Computed values

compound & space group & system & method & result & experiment \\
\hline
PbS2 & P-3m1 & - & r²SCAN+rVV10 & modulus of rigidity 15 GPa; E 40 GPa & - \\
Mg2Sc3CrS8 & R-3m & - & r²SCAN & B0 77 GPa & - \\
beta-FeNaO2 & - & - & HSE & theoretical minimum direct band gap 4.69 eV; mass density 3.38 g/cm³; energy relative to competing phases -65 meV per atom & density = 3.36 g/cm³ (β, orthorhombic, calculated from X-ray cell) \\
Ba5Cl6O4Si & C2/c & - & r²SCAN & mass density 4.12 g/cm³; energy relative to competing phases -9 meV per atom; cohesion energy 5.22 eV per atom & - \\
C3Cr2V2 & Cmcm & - & r²SCAN & modulus of rigidity 155 GPa; E 382 GPa & - \\
CdGa2GeN4 & I-42m & - & r²SCAN & cell volume per atom 12.2 A^3/atom & - \\
AgGaSe4Zn2 & I-42m & - & HSE & theoretical minimum direct band gap 1.77 eV; theoretical band gap including spin-orbit coupling 1.68 eV; mass density 5.37 g/cm³; energy relative to competing phases 8 meV per atom & - \\
P2Cl4 & P-1 & (101) surface & r²SCAN+rVV10 & surface formation energy 0.10 J m⁻² & - \\